{"formula": "amorphous In-Ga oxide (In:Ga = 3:1)", "case": "O atom (bonded to 4 In; 2.39 Å from the defect) at interstitial H (charge -1; as H on metal; nearest metals In at 2.0 Å, In at 2.1 Å, In at 2.1 Å, In at 2.4 Å and In at 4.0 Å)", "xc": "r²SCAN", "remark": "not checked against measurements; a learned potential made the glass; usually not the lowest form at this charge; without the cell's charged background, about 0.2 eV higher per unit of positive charge; with the core hole its sign may differ", "initial-state O 1s core-level binding energy shift relative to the O average in the defect-free film [eV]": -0.56, "change in the atom's initial-state O 1s binding energy on introducing the defect [eV]": -0.23}
{"formula": "amorphous oxide of Ga and Zn in the atomic ratio 1:5", "case": "O atom (neighbours Ga at 1.83 Å (which has 3 O), Zn at 1.95 Å (4 O), Zn at 1.99 Å (4 O); 2.48 Å from the defect) at an O vacancy holding one H (charge 0; as H on metal; the missing O was bonded to 1 Ga and 2 Zn; nearest metals Zn at 1.8 Å, Zn at 2.1 Å, Zn at 2.7 Å, Ga at 2.7 Å and Zn at 2.8 Å)", "xc": "LAK on r²SCAN geometries", "remark": "a learned potential made the glass; this form is never the stable one in HSE06", "s-like net spin within the atom's PAW radius [electrons]": 0.010, "p component of the local spin magnetization in the PAW sphere [electrons]": 0.120}
{"formula": "Ni(111) at a terrace loading of 1.2 I/nm²", "case": "etch step *Ni + *I → NiI(g) (the Ni is an adatom, and takes I from the terrace), 0.83 nm² slab cell", "xc": "r²SCAN+rVV10", "Ni-I separation at the saddle point (bond formed in the reaction) [Å]": 3.54, "Ni–I distance at the saddle point, shorter of two bonds broken by the reaction [Å]": 2.59, "Ni-I distance at the transition state, a bond that the reaction breaks, longer of two [Å]": 2.59, "lower bound on ν‡, the imaginary frequency at the saddle point [1/cm]": 53}
{"formula": "undercoordinated Ge site (one dangling bond, three bonds to Ge) occupied by P instead of Ge near the interface between a film of GeO2 and its Ge(001) substrate", "case": "distance from interface 1 into the Ge: 0.8 Å", "xc": "HISS", "remark": "one site in one model; not checked against measurements", "passivation reaction energy (negative if exothermic) exchanging atoms with black P and Ge (Fermi level at mid-gap of Ge) [eV]": -0.83}